Simulation summary

When a 2D form of aluminum trichloride (C2/m) (2 layers) is calculated with r²SCAN+D3(BJ), the cleavage energy is 0.2 J/m2. When PtAu (P4/mmm) is calculated with optB88-vdW (remark: doubtful: it includes the strain energy of another functional's geometry), the energy of formation is 0.1 eV/atom.